With r²SCAN, we obtain for potassium graphite (KC$_8$) a bulk modulus B of 111 GPa. Calculations on TaBiS$_2$ [P6$_3$/mmc] with r²SCAN+rVV10 yield a bulk modulus B of 95 GPa. Calculations on Si3B11 [Cm] with r²SCAN yield a bulk modulus B of 175 GPa. Calculations on Th4N4S3 [Amm2] with r²SCAN yield a bulk modulus B of 100 GPa. With r²SCAN, we obtain for enargite Cu$_3$AsS$_4$ a bulk modulus B of 82 GPa. With r²SCAN, we obtain for PtThSi$_3$ [I4mm] a bulk modulus B of 146 GPa. Calculations on Al3Si5As3 [R3m] with r²SCAN yield a bulk modulus B of 84 GPa. With r²SCAN+rVV10, we obtain for Sn$_3$Rh$_2$S$_3$ [R$\bar{3}$] a bulk modulus B of 108 GPa.